Calculated properties

When the point defect Ni<sub>Pt</sub> in Cr3Si-type Ti<sub>3</sub>Pt (site fraction 1/8) is calculated with DFT-r2SCAN, the lattice parameter a is 5.011 angstrom, the doped-site bond distance d<sub>avg</sub>, averaged over the 12 nearest neighbours is 2.779 angstrom and the lattice volume change on a per-atom basis is -0.671 %.